Q: What does r2SCAN give for the 155Gd Mössbauer spectrum of GdAuAl4Ge2 (R-3m)?
A: The δ(Gd) relative to the SmPd3 source is 0.58 mm/s, the quadrupolar coupling constant at the Gd nucleus is 0.60 mm/s, the principal component of the electric field gradient at the gadolinium site is 1.35 ×10²¹ V/m² and the asymmetry parameter η of the Gd EFG tensor is 0.00.

Q: What does r2SCAN give for HfTaSnC (P-3m1)?
A: The mean Bader effective charge Q_B of Hf is 1.63 e, the mean Bader effective charge Q_B of Ta is 1.36 e, the mean Bader effective charge Q_B of Sn is -0.84 e and the mean Bader effective charge Q_B of C is -2.15 e.

Q: What does r2SCAN+rVV10 shifted to the HSE06 gap give for chalcopyrite silver gallium ditelluride?
A: The refractive index at 589 nm (E ⊥ c) is 3.73 and the refractive index n in the crystallographic c direction at λ = 589 nm is 3.72.
When AgGaTe2 (I-42d) is measured, the refractive index is 3.3 (chalcopyrite).

Q: What does r2SCAN+rVV10 give for BaPbOS (Pca21)?
A: The Pb–O nearest-neighbor distance is 2.13 angstrom, the Ba–O nearest-neighbor distance is 2.55 angstrom and the Pb–S nearest-neighbor distance is 2.69 angstrom.

Task: estimate the r2SCAN result for SrPtAuIn2 (P4/nmm).
Answer: plasma frequency ω_p 4.70 eV, root-mean-square Fermi velocity 6.58 ×10⁵ m/s, ρ_0 × λ 15.6 ×10⁻¹⁶ Ω m², ω_p,min 3.77 eV, highest plasma frequency ω_p in any direction 5.10 eV and resistivity scaling figure of merit ρλ for the best axis 13.0 ×10⁻¹⁶ Ω m²

Task: estimate the HSE06 result for Mg14MnFeO16 (P4/mmm).
Answer: computed electronic band gap 3.71 eV

Q: What does r2SCAN+rVV10 give for Sr3Ag2As4 (C2/m)?
A: The N_4d(E_F) of Sr in states/(eV·Sr atom) is 0.047, the N_4d(E_F) of Ag in states/(eV·Ag atom) is 0.020, the N_4s(E_F) of As in states/(eV·As atom) is 0.020 and the N_4p(E_F) of As in states/(eV·As atom) is 0.16.

Task: estimate the r2SCAN+rVV10 result for AgCuHgGeSe4 (I-4).
Answer: shear elastic modulus 17.3 GPa, Young's modulus of elasticity 47.3 GPa, Poisson's ratio σ 0.37, density 6.47 g/cm3, hydrostatic bulk modulus 60.4 GPa and Ranganathan–Ostoja-Starzewski anisotropy index 0.98